First-principles data

Ni3InSi2 (P6/mmm) | rSCAN | DOS near E<sub>F</sub> (about ±0.2 eV) 0.283 states/eV per atom
MoSnSSe3 (P3m1) | GGA-PBEsol | DOS near E<sub>F</sub> (about ±0.2 eV) 0.380 states/eV per atom
VPd7 (I4/mmm) | GGA-PBEsol | DOS near E<sub>F</sub> (about ±0.2 eV) 1.028 states/eV per atom | G<sub>Hill</sub> 79.90 GPa | polycrystalline Young's modulus (Hill) 212.8 GPa | C<sub>11</sub> 275.0 GPa | C<sub>12</sub> 178.4 GPa | C<sub>13</sub> 178.9 GPa
Nb<sub>4</sub>TaCN<sub>4</sub> (P-6m2, No. 187) | r²SCAN | DOS near E<sub>F</sub> (about ±0.2 eV) 0.285 states/eV per atom
Co<sub>2</sub>HfSi<sub>2</sub> (I4/mmm, No. 139), +3% biaxial (100) strain at constant perpendicular cell length | HSE06 | DOS near E<sub>F</sub> (about ±0.2 eV) 0.301 states/eV per atom | E(ε) − E(0) 33.26 meV atom⁻¹ | mean in-plane stress (negative in compression) 12.88 GPa
Li<sub>3</sub>Au (Fm-3m, No. 225) | WC | DOS near E<sub>F</sub> (about ±0.2 eV) 0.331 states/eV per atom | Fermi velocity averaged over the Fermi surface 7.280 10⁵ m/s
NaRuO<sub>3</sub> (P2<sub>1</sub>/m, No. 11) | optPBE-vdW | DOS near E<sub>F</sub> (about ±0.2 eV) 0.530 states/eV per atom | near-E<sub>F</sub> spin polarization 69.38 % | maximum spin magnetic moment on a single atom 0.597 μ_B
Lu<sub>2</sub>RhNi<sub>3</sub> (R-3m, No. 166) | HSE06 | DOS near E<sub>F</sub> (about ±0.2 eV) 0.537 states/eV per atom
Sr<sub>3</sub>AlO (Pm-3m, No. 221) | HSE06 | DOS near E<sub>F</sub> (about ±0.2 eV) 0.730 states/eV per atom
InGa<sub>2</sub>AsBi<sub>2</sub> (I-4m2, No. 119) | r²SCAN | DOS near E<sub>F</sub> (about ±0.2 eV) 0.063 states/eV per atom
silver gallium selenide (AgGaSe<sub>2</sub>) (P3m1, No. 156) | rev-vdW-DF2 | DOS near E<sub>F</sub> (about ±0.2 eV) 0.266 states/eV per atom | Fermi velocity averaged over the Fermi surface 2.203 10⁵ m/s
YMnIr<sub>2</sub>Al (I-4m2, No. 119) | r2SCAN+SOC (remark: not the ground state) | DOS near E<sub>F</sub> (about ±0.2 eV) 0.517 states/eV per atom | maximum spin magnetic moment on a single atom 3.640 μ_B | maximum absolute m<sub>orb</sub> over all atomic sites 0.049 μ_B